SiH3(NiPr2) at the CH3-terminated Si(111) surface, one CH3 per topmost Si (intact molecule, surface coverage 0.87 nm^-2) was studied in r2SCAN+rVV10 (remark: not checked against measurements), where its Ead (negative values indicate attraction to the surface) equals -0.42 eV.
gaseous Rh(CH2CHCH2)3 was studied in ωB97M-V//PBE0-D3(BJ), where its spin multiplicity of the ground state equals 1.
Within PBE0-D3(BJ), the gas-phase reaction In(OiPr)3 → InH(OiPr)2 + Me2CO (remark: not checked against measurements) is found to have a one-step activation enthalpy at 298 K of 114.9 kJ mol⁻¹ and an activation entropy ΔS‡ at T = 298 K and p = 1 bar for a single step of 11 J/(mol K).
Within r2SCAN with half a core hole, an O atom (neighbours Ga at 1.86 Å (which has 5 O), Ga at 1.86 Å (4 O), In at 2.26 Å (6 O), In at 2.53 Å (7 O)) in a-InGaO (In:Ga = 1:1) (defect-free, melt-quenched sample 4, broadened by 1 eV, energy scale aligned to the experimental peak of ZnO) (remark: not checked against measurements; a learned potential made the glass) is found to have an absolute height of the 1st of 4 peaks in the oxygen K-edge absorption spectrum of 1.03 Mb, an O K-edge absorption cross section at the 2nd of 4 peaks of 1.04 Mb, an oxygen K-edge X-ray absorption cross section at peak 3 of 4 of 0.79 Mb and a cross section at the 4th of 4 maxima in the O K-edge XANES of 0.43 Mb.
Within optB88-vdW//rev-vdW-DF2, CH3C(CH2)N adsorbed on NiSi(111) exposing both Ni and Si atoms (remark: the same calculation in rev-vdW-DF2 missed its lab check) is found to have an E_form (ref. CH4(g), NH3(g), H2(g)) of 1.66 eV.
A Ga atom (bonded to 4 O; 2.77 Å from the defect) at interstitial H (charge +1; as a hydroxyl; nearest metals Zn at 2.5 Å, Zn at 2.7 Å, Ga at 2.8 Å, In at 2.8 Å and In at 2.9 Å) in amorphous In-Ga-Zn oxide (In:Ga:Zn = 2:2:1) was studied in DFT (r2SCAN) (remark: not checked against measurements; a learned potential made the glass; without the cell's charged background, about 0.2 eV higher per unit of positive charge; with the core hole its sign may differ), where its Ga 1s BE shift (initial state only) vs. mean Ga BE of the defect-free film equals 0.05 eV and its Ga 1s binding energy shift in the initial-state approximation, relative to the same atom without the defect equals 0.18 eV.
MoCl5 adsorbed on a full inhibitor layer of 1,2,4-triazole (bound by triazole → C2H2N3* + ½ H2; 5.6 per nm²) on bare (100) face of TiN (supercell area of 1.78 nm²) was studied in rev-vdW-DF2//r2SCAN+rVV10 (remark: not checked against measurements; its electronic state is in doubt), where its E_ads of the molecule (negative = bound) equals -1.23 eV.
Within optB88-vdW//r2SCAN+rVV10, the reaction Ru(tmm)(CO)3 → Ru(tmm)(CO)2* + CO (Ru(tmm)(CO)3 = tricarbonyl(trimethylenemethane)ruthenium) at a full inhibitor layer of acetic acid (bound by AcOH + OH* → C2H3O2* + H2O; 3.8 per nm²), less one molecule per cell, on disordered RuO2/Ru(0001) with 3.8 OH nm⁻², a stand-in for ruthenium's native oxide (supercell area of 1.57 nm²) (remark: not checked against measurements; its electronic state is in doubt; one patch of a glass that a learned potential made; the reference layer relaxed to a lower form) is found to have an overall reaction energy, separated reactants to separated products of 0.68 eV.
Within DFT (r2SCAN), B in an interstitial site of the Σ3 (112)[1-10] symmetrical tilt boundary in CsCl-structured NiAl (best interstitial site found, one segregated atom per 0.80 nm² of boundary plane) (remark: not checked against measurements) is found to have an energy of the segregated solute minus that of the solute at an interstitial site in bulk NiAl of -1.83 eV.
Within r2SCAN-D4/SMD//B3LYP-D4, the aqueous cleavage of the Si-C bond of Si(OH)3-CH2NH2 (a cluster model of a low-k film, as made or after a plasma) by acid hydrolysis with H3O⁺ (3 further explicit waters, etchant at 1 mol/L, associative path) (remark: this method missed its lab check; the change with temperature is unreliable) is found to have a log10 of the Eyring rate constant per bond (s⁻¹) at 80 °C and 1 M etchant of -9.8 and a log10 of the Eyring rate constant per bond (s⁻¹) at 160 °C and 1 M etchant of -5.7.
the reaction Ir(MeCp)(cod)(g) + 28 H2O(g) → Ir(s) + 14 CO2(g) + 75/2 H2(g) (cod: 1,5-cyclooctadiene) was studied in ωB97M-V with measured sublimation enthalpies (remark: this method missed its lab check), where its heat of reaction at 298 K (ΔH) equals 12.12 eV.
the gas-phase dissociation MoCl4(OEt) → MoCl4 + OEt was studied in r2SCAN-D4//ωB97X-D3(BJ) (remark: not checked against measurements; a structure keeps a stray imaginary mode), where its dissociation energy at 0 K equals 2.32 eV.
Within PW6B95-D3(BJ)//ωB97X-D3(BJ), the gas-phase silylation reaction MoO2F2 + Si2H6 → MoO2(SiH3)F + SiH3F (remark: not checked against measurements) is found to have an enthalpy of the singlet transition state relative to the separated reactants at 298 K of 110.1 kJ mol⁻¹.
Ge-doped InAs (F-43m, 5.6×10²⁰ cm⁻³, 3.12% of In sites substituted) (neutral dopant repeated periodically, cell clamped at the dopant-free r2SCAN+rVV10 lattice, SO coupling ignored) was studied in HSE06 on r2SCAN geometries (remark: not checked against measurements), where its shift with doping of the lowest-lying state of the split conduction band minimum (CBM) equals -0.198 eV, its spectral weight of the lowest level of the split conduction band edge equals 89 %, its shift of the second-lowest split CBM level upon doping equals 0.795 eV and its Bloch spectral weight of the next-to-lowest level of the split CB edge equals 8 %.
the reaction Hf(cyclo[CCHCHCHCH])* → Hf* + cyclo[CCHCHCHCH]* on Hf/N-terminated HfN(100) was studied in r2SCAN+rVV10//rev-vdW-DF2 (remark: the same calculation in rev-vdW-DF2 missed its lab check; the program warned about an electronic state; DFT didn't follow the whole path), where its reaction barrier measured from the adsorbed reactant equals 1.97 eV.
Within scalar-relativistic MP2, an isolated Pd⁰–Pd⁰ atom pair (most stable electronic state found, E = 0 for the dissociated atoms) (remark: not checked against measurements) is found to have an interatomic potential energy U(r) at r = 0.4 Å of 5741.8 eV, an interatomic potential energy U(r) at r = 0.5 Å of 3031.4 eV, an interatomic potential energy U(r) at r = 0.6 Å of 1730.1 eV, an interatomic potential energy U(r) at r = 0.7 Å of 992.8 eV, an interatomic potential energy U(r) at r = 0.8 Å of 572.4 eV and an interatomic potential energy U(r) at r = 0.9 Å of 342.4 eV.